Computed values

Crystal & Space group & Functional & Result \\
\hline
MnPaSe$_{3}$ & Cmcm & r²SCAN & effective mass of holes in the a direction 0.93 m_0; effective mass of holes in the b direction 2.2 m_0; c-axis hole effective mass 11 m_0 \\
GaSiS$_{3}$ & P$\bar{3}$1m & r2SCAN+rVV10 & hole effective mass in the ab plane 2.6 m_0; c-axis hole effective mass 0.77 m_0 \\
Y$_{2}$Sc$_{4}$Te$_{9}$ & P$\bar{3}$c1 & r2SCAN+rVV10 & hole effective mass in the ab plane 0.44 m_0; c-axis hole effective mass 0.15 m_0 \\
KAgFeCl$_{5}$ & C2/c & r2SCAN+U+rVV10 & c-axis hole effective mass 1.1 m_0; effective mass of holes in the b direction 15 m_0; effective mass of holes normal to the (100) plane 22 m_0 \\
BaAuTeF & P4/nmm & r2SCAN+rVV10 & hole effective mass in the ab plane 0.40 m_0 \\
Sr$_{2}$CrO$_{5}$ & C2/m & r²SCAN & effective mass of holes in the b direction 1.1 m_0; effective mass of holes at 10° to the c-axis 13 m_0 \\
RbVSbI$_{6}$ & P312 & r2SCAN+U+rVV10 & hole effective mass in the ab plane 8.8 m_0; c-axis hole effective mass 5.0 m_0 \\
C$_{16}$H$_{14}$N$_{4}$O$_{5}$ & P$\bar{1}$ & r2SCAN+rVV10 & effective mass of holes in the a direction 1.6 m_0; effective hole mass at 9 degrees from the direction perpendicular to the a–c plane 8.7 m_0 \\
NaMg$_{4}$P$_{3}$ & R$\bar{3}$m & r²SCAN & hole effective mass in the ab plane 0.92 m_0; c-axis hole effective mass 4.9 m_0 \\
YO$_{2}$ & P$\bar{1}$ & r²SCAN & hole mass m$_{h}$ at 18 degrees from [1$\bar{1}$0] 2.0 m_0; hole mass m$_{h}$ at 11 degrees from [111] 3.4 m_0; effective hole mass along a direction 24° from the a axis 5.4 m_0 \\
Ba$_{3}$GeTe$_{4}$ & Pmn2$_{1}$ & r2SCAN+rVV10 & effective mass of holes in the a direction 0.62 m_0; c-axis hole effective mass 1.5 m_0; effective mass of holes in the b direction 2.5 m_0 \\
Rb$_{4}$AuCl$_{3}$ & Cmmm & r2SCAN+rVV10 & c-axis hole effective mass 1.1 m_0; effective mass of holes in the b direction 28 m_0 \\